r²SCAN+D4 predicts that Ga4TeSeS2 (P3m1) has an enthalpy of formation of -0.6 eV/atom. PET-OMat-S (machine-learned potential) predicts that YSc2N3 (yttrium scandium nitride) (P-3m1, #164) has an enthalpy of formation of -1.9 eV/atom.